Calculated properties

Ba2Ta15O32 (space group R-3) by LAK => density of states within about 0.4 eV of the Fermi level 0.182 states/eV per atom
In3Ga3P5As (space group P3m1), neutral P-on-Ga antisite (site 2 of 3), 36-atom cell by r²SCAN => net spin moment of the cell 0.000 μB, largest spin moment on one atom 0.000 μB
AlPSZn (space group No. 160), substitutional Ga impurity at the Zn site (GaZn), 1 in every 16 substituted by r²SCAN => lattice constant a 3.848 Å, lattice constant c 18.76 Å, change in volume per atom 0.070 %
S$_{3}$Sc$_{4}$SeTe (space group No. 2) by r²SCAN => mean distance from S to its 4 nearest neighbours 2.600 Å
CuAl2Se3I (space group Cm) by GGA-PBEsol => shear modulus (Hill average) 21.78 GPa, Young's modulus (Hill average) 55.62 GPa, Poisson's ratio (Hill average) 0.277, longitudinal speed of sound in a polycrystal 3.906 km/s, transverse speed of sound in a polycrystal 2.169 km/s
Ni$_{2}$Te$_{2}$Y$_{7}$ (space group No. 44) by SOGGA (remark: doubtful: it includes the strain energy of another functional's geometry) => formation energy -0.67 eV/atom
Al$_{2}$O$_{3}$ (space group No. 60), substitutional Hg impurity at the Al site (HgAl), 1 in every 16 substituted by GGA-PBEsol (remark: doubtful: the cell isn't fully relaxed) => net spin moment of the cell 1 μB, largest spin moment on one atom 0.219 μB
(11$\bar{2}$0)-oriented ordered Rb$_{0.5}$K$_{0.5}$ZnP surface (space group No. 164), thickness t = 8.1 Å by r²SCAN => electron affinity 1.98 eV
La2Rh2Bi, (100) film, about 8 Å thick (on the ordered crystal's own axes) by GGA-PBEsol (remark: doubtful) => mean distance to the nearest neighbour 2.655 Å
Cs$_{2}$Se$_{4}$SnZn (space group No. 121) by GGA-PBEsol => elastic constant C33 78.02 GPa, elastic constant C44 9.43 GPa, highest zone-centre vibration of the computed cell 242.8 cm⁻¹, Poisson's ratio (Hill average) 0.274, longitudinal speed of sound in a polycrystal 2.699 km/s, transverse speed of sound in a polycrystal 1.506 km/s
(11$\bar{2}$0)-oriented Ba$_{2}$PtSi surface (space group No. 160), thickness t = 8.6 Å by r2SCAN+SOC => work function 2.29 eV
Ag$_{2}$Bi$_{3}$NaS$_{8}$Zr (space group No. 12) by mBEEF (remark: doubtful) => mean electron effective mass 0.26 m_e
AuCu2 (space group I4/mmm), (110) surface, 6.5 Å film by GGA-PBEsol => surface energy 1.34 J/m2
(100)-oriented Al$_{6}$Co$_{2}$Ni$_{3}$Ru surface (space group No. 10), thickness t = 18.1 Å by GGA-PBEsol => work function 4.90 eV
ordered MgS$_{0.8}$Se$_{0.2}$ (space group No. 139) by SG4 => formation energy -1.37 eV/atom
Co$_{2}$FeNi$_{5}$ (space group No. 65) by r²SCAN => net magnetic moment 1.27 μB/atom
MnCoGe (space group Cmcm) by r²SCAN => volume 12.7 Å³/atom
O$_{2}$Zr (space group No. 29), substitutional Sb impurity at the Zr site (SbZr), 1 in every 16 substituted by r2SCAN+D3(BJ)-ATM => net spin moment of the cell 1 μB, largest spin moment on one atom 0.191 μB
BaLaSi$_{2}$ (space group No. 63) by PBEsol+D3(BJ) => density of states within about 0.4 eV of the Fermi level 0.685 states/eV per atom
TaMo3Se8 (space group Pm), Fe substituting for Mo (site 3 of 3), 1 in 6 by GGA-PBEsol => density of states within about 0.4 eV of the Fermi level 0.186 states/eV per atom
TiPtSe4 (space group C2/m), sheet, 1 layer by r2SCAN+rVV10+SOC => electron affinity 4.82 eV
PPdSr (space group No. 38) by WC => density of states within about 0.4 eV of the Fermi level 0.489 states/eV per atom
Al$_{5}$Ir$_{4}$Pt (space group No. 123), substitutional Ge impurity at the Al site (GeAl) (next to 8 Ir), 1 in every 20 substituted by GGA-PBEsol => substitution energy 1.98 eV
Cu3AsS4 (space group I-42m), Br substituting for S, 1 in 16 by r²SCAN => density of states within about 0.4 eV of the Fermi level 0.338 states/eV per atom
Au$_{3}$In, (001) slab, thickness: approx. 10 Å by r²SCAN (remark: doubtful) => density of states within about 0.2 eV of the Fermi level 0.298 states/eV per atom
AgAl$_{6}$Cu$_{3}$Sc$_{2}$ (space group No. 187) by GGA-PBEsol => volume 16.0 Å³/atom
Ga3Al5As8 (space group Pm), neutral As vacancy (site 5 of 8), 64-atom cell, from the pure elements by GGA-PBEsol => formation energy 3.73 eV
ordered In$_{0.6}$Al$_{0.4}$P$_{0.2}$As$_{0.8}$ (space group No. 44), substitutional Se impurity at the As site (SeAs) (site 4 of 4), 1 in every 20 substituted by HSE => calculated widest gap near the Fermi level 1.240 eV, calculated gap between filled and empty levels 0.000 eV
Sr4IrO6 (space group R-3c), Cl substituting for O, 8.33% Cl by HSEsol => calculated widest gap near the Fermi level 2.045 eV, net spin moment of the cell 1 μB, largest spin moment on one atom 0.670 μB
GeRuSm (space group No. 129) by HSE => net magnetic moment 2.00 μB/atom
V3AgS6 (space group R-3), (11-20) surface, 8.2 Å film by GGA-PBEsol => work function 5.64 eV
GeMn$_{2}$ (space group No. 194) by r²SCAN => lattice constant a 4.243 Å, lattice constant c 5.277 Å